DFT (LDA) predicts that a two-dimensional crystal of Ge4 S1 Se1 Te2 in No. 6 (2-layer stack) (remark: doubtful) has an E$_{vac}$ − E$_{CBM}$ of 4.49 eV.

PBEsol+D3(BJ) predicts that a (11$\bar{2}$0)-oriented Li2 Na2 Se1 Te1 surface in No. 160 (11.8 Å slab) has an E$_{vac}$ − E$_{CBM}$ of 2.37 eV.

WC predicts that a (10$\bar{1}$0)-oriented Cd1 Sn2 Te3 surface in No. 164 (7.8 Å slab) has an E$_{vac}$ − E$_{CBM}$ of 4.05 eV.

revTPSS gives a two-dimensional crystal of As$_{2}$S$_{3}$ (arsenic trisulfide) an E$_{vac}$ − E$_{CBM}$ of 3.67 eV.

DFT-PBE predicts that a (11$\bar{2}$0)-oriented As1 Ga1 In1 Sb1 surface in No. 156 (4.4 Å slab) has an E$_{vac}$ − E$_{CBM}$ of 3.72 eV.

HSE03 predicts that a (11$\bar{2}$0)-oriented ordered Mg$_{0.5}$Zn$_{0.5}$O surface in No. 160 (4.8 Å slab) has an E$_{vac}$ − E$_{CBM}$ of 3.07 eV.

PBEsol+D3(BJ) predicts that a two-dimensional crystal of 2H-cadmium iodide (2-layer stack) has an E$_{vac}$ − E$_{CBM}$ of 3.75 eV.

DFT-r2SCAN predicts that a (010) film of AlBN2 (about 10 Å thick (on the ordered crystal's own axes)) has an E$_{vac}$ − E$_{CBM}$ of 2.94 eV.

DFT-PBE gives the (110) surface of alpha-Sn in Fd-3m (6.9 Å film, hydrogen-capped) an E$_{vac}$ − E$_{CBM}$ of 3.77 eV.

PBEsol+D3(BJ) gives a sheet of Sb2Te3 in R-3m (1 layer) an E$_{vac}$ − E$_{CBM}$ of 4.24 eV.

DFT-PBE gives a (010)-oriented ordered Sn$_{0.5}$Si$_{0.5}$O$_{2}$ surface in No. 65 (13.0 Å slab) an E$_{vac}$ − E$_{CBM}$ of 5.91 eV.

PW91 gives the (11-20) surface of GeSi3 in R3m (7.8 Å film, hydrogen-capped) an E$_{vac}$ − E$_{CBM}$ of 3.53 eV.

DFT-PBE gives a sheet of PbS an E$_{vac}$ − E$_{CBM}$ of 2.85 eV.

HSE06@PBE predicts that a neutral missing Se atom in a sheet of ordered AlTe$_{0.5}$Se$_{0.5}$ (supercell size: 36 atoms) (remark: doubtful) has an E$_{vac}$ − E$_{CBM}$ of 4.01 eV.

PBE+D3(BJ) predicts that a sheet of InGaSe2 in P3m1 (1 layer) (remark: doubtful) has an E$_{vac}$ − E$_{CBM}$ of 4.21 eV.

DFT-PBEsol gives a (11$\bar{2}$0)-oriented Li2 Nb1 O6 Ta1 surface in No. 148 (7.8 Å slab) an E$_{vac}$ − E$_{CBM}$ of 4.20 eV.

PBE+D2 gives the (11-20) surface of Al2PAs in P3m1 (7.9 Å film) an E$_{vac}$ − E$_{CBM}$ of 3.83 eV.

DFT-PBEsol predicts that the (100) surface of FeAlF5 in Immm (9.0 Å film) has an E$_{vac}$ − E$_{CBM}$ of 4.39 eV.

PBE0@PBE gives a (11$\bar{2}$0)-oriented Cd1 S1 Se1 Zn1 surface in No. 160 (8.1 Å slab) an E$_{vac}$ − E$_{CBM}$ of 3.46 eV.

optB88-vdW predicts that a two-dimensional crystal of ordered W$_{0.5}$Mo$_{0.5}$Te$_{2}$ in No. 59 (4-layer stack) has an E$_{vac}$ − E$_{CBM}$ of 4.11 eV.

DFT (LDA) predicts that a (11$\bar{2}$0)-oriented Al1 As2 B1 surface in No. 160 (16.7 Å slab) has an E$_{vac}$ − E$_{CBM}$ of 4.65 eV.

DFT-PBE predicts that a (11$\bar{2}$0)-oriented Al1 In2 Sb3 surface in No. 156 (6.8 Å slab) has an E$_{vac}$ − E$_{CBM}$ of 4.40 eV.

DFT-PBE predicts that a (11$\bar{2}$0)-oriented Al1 In1 P1 Sb1 surface in No. 156 (6.4 Å slab) has an E$_{vac}$ − E$_{CBM}$ of 4.59 eV.

DFT-PBEsol gives a (11$\bar{2}$0)-oriented Al1 As1 Ga1 N1 surface in No. 160 (7.1 Å slab) an E$_{vac}$ − E$_{CBM}$ of 4.57 eV.

DFT-PBEsol gives a (001)-oriented surface of LiF (lithium fluoride) (22.0 Å slab) an E$_{vac}$ − E$_{CBM}$ of 0.72 eV. When LiF (Fm-3m) is measured, the electron affinity is 1 eV (nanostructure, 15 nm nanocrystalline film on Si(001), not epitaxial, (e).

DFT-PBE predicts that a (110)-cut slab of LiCl (lithium chloride) (~7 Å thick, outermost Li replaced by Na) has an E$_{vac}$ − E$_{CBM}$ of 1.52 eV.

DFT-PBE gives the (110) surface of GeSiC2 in I-42d (6.4 Å film, hydrogen-capped) an E$_{vac}$ − E$_{CBM}$ of 2.32 eV.

DFT-PBE predicts that a (11$\bar{2}$0)-oriented ordered ZnSe$_{0.2}$Te$_{0.8}$ surface in No. 160 (6.4 Å slab) has an E$_{vac}$ − E$_{CBM}$ of 3.47 eV.

PBE+D3(BJ) predicts that a two-dimensional crystal of 3R-tungsten disulfide (4-layer stack) (remark: doubtful) has an E$_{vac}$ − E$_{CBM}$ of 3.86 eV.

WC predicts that a two-dimensional crystal of Bi1 Sb2 Sc1 Se2 Te4 has an E$_{vac}$ − E$_{CBM}$ of 4.43 eV.

DFT-r2SCAN predicts that a (10$\bar{1}$0)-oriented 6H-zinc sulfide surface in No. 186 (4.4 Å slab) has an E$_{vac}$ − E$_{CBM}$ of 3.99 eV. When ZnS (zincblende, F-43m) is measured, the electron affinity is 3.9 eV.

WC gives a (110)-oriented Ca1 Ge1 Mg1 surface in No. 216 (14.4 Å slab) an E$_{vac}$ − E$_{CBM}$ of 2.47 eV.